formula; symmetry; system; functional; remark; result; observed
BaIrRhB₂; F222; -; vdW-DF-cx; -; volume 17 Å³/atom; -
Ba₂LaTaS₆; R3̄; -; PBEsol; -; heat of formation -1.8 eV atom⁻¹; -
MgPt₃O₆; Cmmm; -; PET-OMAD-S (machine-learned potential); without LO-TO splitting; top zone-centre optical mode 726 cm⁻¹; -
Sc₄AsTe₃; Cmmm; -; PBEsol; -; elastic Debye temperature θD 309.1 K; -
MgSnF₆; Fm3̄m; at 4 GPa; r²SCAN; -; "lowest zone-centre optic mode frequency (negative when imaginary) -88.60 cm⁻¹; mean clamped-ion dielectric constant 1.891; isotropically averaged refractive index n(λ → ∞) 1.375; birefringence Δn (ne − no) 0.000"; -
TiAg₃; I4/mmm; -; SevenNet-l3i5 (machine-learned potential); doubtful: it relaxed to a cell whose proportions differ from the given one's by over 8%; highest Γ-point phonon frequency of the simulation cell 199.3 cm⁻¹; -
YN; P6₃/mmc; +1.5% shear, axes [11̄00] and [112̄0]; PBEsol on HSE06 bands + spin-orbit coupling; -; "electron mobility averaged over all directions at 300 K 156.3 cm2/V·s; directionally averaged hole mobility at 300 K 134.1 cm2/V·s"; YN (Fm-3m): electron mobility = 10.4 cm²/(V s) (film, 7.7e+19 carriers per cm³, 298 K, Hall mobility)
Ca₂SnO₄; Pbam; -1.5% equibiaxial strain in (001); r²SCAN; without LO-TO splitting; top zone-centre optical mode 638 cm⁻¹; -
Ba₂IrCu; R3m; +1.5% equibiaxial strain in (0001); HSE06; -; "density of electronic states g(E) within roughly 0.2 eV on either side of the Fermi level 0.342 states/eV per atom; mean Fermi speed 3.130 10⁵ m/s; strain energy Es 4.482 meV atom⁻¹; mean in-plane normal stress in the tension-positive convention 1.301 GPa"; -
BaSnF₄; P4/mmm; -; PBEsol; -; "c13 52.26 GPa; c33 107.7 GPa; c44 19.00 GPa; Poisson's ratio from the Hill-averaged bulk and shear moduli 0.353; isotropic aggregate VP 4.408 km/s; vt (polycrystal) 2.103 km/s"; -
β-Ti₃Au; -; -; r²SCAN; -; density of electronic states g(E) within roughly 0.4 eV on either side of the Fermi level 0.992 states/eV per atom; -
HfMo; Fd-3m; -; r²SCAN; -; volume 18 Å³/atom; -
MgZn₄HgO₆; C2; -; r2SCAN+D3(BJ)-ATM; -; conduction-band effective mass 0.20 m0; -
MoSSe; P2₁/m; with the lattice vectors of ZrSSe; rVV10; -; density of electronic states g(E) within roughly 0.2 eV on either side of the Fermi level 0.754 states/eV per atom; -
As₂Se₃; P3̄m1; at 4 GPa; HSE06+D3; -; calculated E_gap 0.6 eV; As2Se3 (amorphous) at ambient pressure: optical gap = 1.8 eV (bulk glass)
MgZn₂S₃; Imm2; -; r2SCAN+D3(BJ)-ATM; -; volume 20 Å³/atom; -